Task: estimate the DFT-PBEsol result for ordered Ga0.5Al0.5As0.5Sb0.5 [Pmc21].
Answer: volume 25.7 Å³/atom

Task: estimate the DFT (r2SCAN) result for In5GaP2Sb4 [Cm].
Answer: volume 30.7 Å³/atom